DFT results

compound & space group & case & theory & remark & result \\
\hline
AuMg₂AlTe₄ & I4̄2m & under 1.5 GPa & DFT (PBEsol) & without LO-TO splitting & top zone-centre optical mode 315 cm-1 \\
manganese orthovanadate & P1̄ & at the lattice parameters of Zn₃V₂O₈ & GW (G0W0 from HSE06) & - & calculated VBM–CBM gap 2.6 eV \\